r²SCAN on HSE06 geometries run on monoclinic HfO₂ (space group No. 14), Cu-Sn pair (Cuᵢ–Sn_Hf), charge 0, spin 1/2, about C1 symmetry, nucleus: O with 2 Hf at 2.02 to 2.12 Å and 1 Sn at 2.17 Å, 2.17 Å from the atom with the most spin (remark: this charge is never the stable one) finished: e²qQ/h for ¹⁷O = -1.82 MHz, spin density integrated over the atom's Voronoi cell = 0.082 electrons
r²SCAN on HSE06 geometries run on θ-Al2O3 (space group C2/m), Ga on Al's site next to a vacancy of O, charge +1, spin 1/2, on the Al site with 4 O at a mean 1.77 Å and the O site with 3 Al at a mean 1.83 Å, about Cs symmetry, nucleus: O with 3 Al at 1.77 to 1.89 Å, 3.39 Å from the atom with the most spin, mean of 2 alike (remark: this charge is never the stable one) finished: e²qQ/h for ¹⁷O = 3.45 MHz, spin density integrated over the atom's Voronoi cell = 0.015 electrons